| compound | system | functional | remark | ΔEr (each adsorbed species calculated separately) [eV] |
|---|---|---|---|---|
| the reaction Al(C2H5)(dmap)* → Al(dmap)* + C2H5* on Al-terminated Ni2Al3(10-11) | dmap: 1-dimethylamino-2-propoxide | rev-vdW-DF2 | this method puts whole depositions too far uphill | -0.09 |